Computed values

Within PBE0-D3(BJ), gaseous CH3C(NH)NH2 is found to have a C-H bond distance of 1.09 Å, a C-C distance of 1.50 Å, a nearest-neighbour C–N distance of 1.270 Å, a r_max(C–N) of 1.37 Å, a nearest-neighbour N–H distance of 1.000 Å and a r_max(N–H) of 1.01 Å. The (100) surface of NiSi (Pnma) (outer planes as cut: Si/Si/Ni/Ni at depths of 0.0/0.7/1.6/1.7 Å, axes: 5.2 × 3.4 × 5.6 Å) was studied in rev-vdW-DF2 (remark: not checked against measurements), where its surface energy (at mid-range chemical potentials) equals 2.29 J/m^2, its surface energy (Si-poor limit) equals 2.45 J/m^2 and its surface energy (Si-rich limit) equals 2.14 J/m^2. Within transition-state theory on r²SCAN+rVV10, the reaction Ru(tmm)(CO)3 → Ru(tmm)(CO)2* + CO (Ru(tmm)(CO)3 = tricarbonyl(trimethylenemethane)ruthenium) on AlN(0001) with 0.75 ML NH2 + 0.25 ML NH3 on the surface Al atoms (1.00 nm² periodic slab, gas held at 10 Pa) (remark: this method missed its lab check on sticking probabilities; the polar slab has an unscreened field; the saddle may be that of another motion) is found to have a log10 of the net rate per site in s⁻¹ at 150 °C, ignoring competing reactions of -15.6, a log10 of the net rate per site in s⁻¹ at 250 °C, ignoring competing reactions of -12.6, a log10 of the net rate per site in s⁻¹ at 350 °C, ignoring competing reactions of -10.5 and a log10 of the net rate per site in s⁻¹ at 450 °C, ignoring competing reactions of -9.0. The band of the O-C stretch of C bonded to Mo and O (the higher in wavenumber of 2 such; one mode per cell) at the reacting site after the step Mo(CO)6 → Mo(CO)5* + CO on hydroxylated monoclinic HfO2(-111) with terminal and bridging OH densities of 2.3 and 2.3 nm⁻² respectively (slab model with a cell area of 1.3 nm²) was studied in r²SCAN+rVV10 (remark: not checked against measurements; the product may have lower forms), where its IR intensity per cell with the field normal to the surface equals 520 km/mol. Within HSE06, NH3-for-S substitution in a suspended 2H-MoS2 monolayer (remark: such values missed their lab check) is found to have a (+/2+) thermodynamic transition level above the valence band edge of -0.46 eV, a (+/2+) thermodynamic transition level below the conduction band edge of 2.68 eV and a defect level ε(+2/+1) with respect to the vacuum level of -6.83 eV. Within optB88-vdW//rev-vdW-DF2, CHNH2 adsorbate on Al-terminated γ-TiAl (110) (remark: the same calculation in rev-vdW-DF2 missed its lab check) is found to have an E_f [CH4(g)/NH3(g)/H2(g) reference] of 1.04 eV. The reaction CoI* + Cl* → Co vacancy + CoClI(g) at a top Co atom (originally bonded to 5 Cl) on CoCl2(10-14) slab (in-plane supercell area: 1.49 nm2) was studied in rev-vdW-DF2//r²SCAN+rVV10 (remark: not checked against measurements), where its energy required for desorption of the etch product equals 2.14 eV. Within r²SCAN with semicore states, an O atom (bonded to 1 In, 1 Ga and 1 Zn at 1.85 to 2.16 Å) (the lower in coupling of 2 such) in non-crystalline In–Ga–Zn oxide with [In]:[Ga]:[Zn] = 3:2:1 (quenched sample no. 1, free of defects) (remark: such values missed their lab check; a learned potential made the glass) is found to have a ¹⁷O quadrupole coupling C_Q (eQV_zz/h) of 5.57 MHz. SiO bound to the silicon-terminated (10-11) face of hexagonal-phase MoSi2 was studied in optB88-vdW//rev-vdW-DF2 (remark: the same calculation in rev-vdW-DF2 missed its lab check), where its energy of adsorption (negative = exothermic) equals -2.62 eV and its E_f [H2O(g)/SiH4(g)/H2(g) reference] equals -1.39 eV. polar orthorhombic (Pca21) Hf0.5Zr0.5O2 with Sr on 3.12% of the cation sites and compensating vacancies on 1.56% of the O sites ((001) growth plane, +1% biaxial strain, disorder represented by a single quasi-random Zr16Hf15SrO63 supercell) was studied in PBEsol (remark: not checked against measurements), where its cell parameter a equals 5.305 Å, its b equals 5.090 Å and its c lattice parameter equals 5.049 Å. sulfur incorporated on the ruthenium sublattice at the Σ5 (210) symmetric tilt grain boundary about [001] in CsCl-type RuAl (0.84 solutes per nm² of boundary) was studied in r2SCAN (remark: not checked against measurements), where its energy of segregation from the same kind of site in bulk RuAl to the most stable site (negative if bound) equals -2.09 eV. Within PBEsol + defect scattering theory, a vacancy on the Al sublattice (V_{Al}) in platinum dialuminide (PtAl2) (Fm-3m) (remark: not checked against measurements; spin-orbit coupling would change it; may not be converged with the cell's size) is found to have a residual resistivity per atomic percent in the dilute limit of 6.39 μΩ cm per at.%.